Computed values

Calculations on Ga3 Mg1 Sr1 (I-4m2, tetragonal) with r2SCAN, from the optical spectrum yield a Drude plasma frequency of 4.50 eV.
With r2SCAN+rVV10, from the optical spectrum, we obtain for Lu2 O2 Sn1 (I4/mmm, tetragonal) a Drude plasma frequency of 5.32 eV.
With r2SCAN, from the optical spectrum, we obtain for Li2 Pd1 Pt1 (P-6m2, hexagonal) a Drude plasma frequency of 6.60 eV.
Calculations on Cu6 Na1 Se4 (R-3m, rhombohedral) with r2SCAN+rVV10, from the optical spectrum yield a Drude plasma frequency of 2.07 eV.
Calculations on Ni3 Si4 Zr2 (Cmce, orthorhombic) with r2SCAN, from the optical spectrum yield a Drude plasma frequency of 3.08 eV.
With r2SCAN+rVV10, from the optical spectrum, we obtain for C1 Li2 O2 Ti2 (R-3m, rhombohedral) a Drude plasma frequency of 4.12 eV.
With r2SCAN, from the optical spectrum, we obtain for Mg6 P2 Sb1 (Immm, orthorhombic) a Drude plasma frequency of 4.52 eV.
With PBE, from the optical spectrum, we obtain for Au2 Zn1 Zr1 (Fm-3m, cubic) (wavelength: 633, thickness: 10) a Drude plasma frequency of 5.26 eV.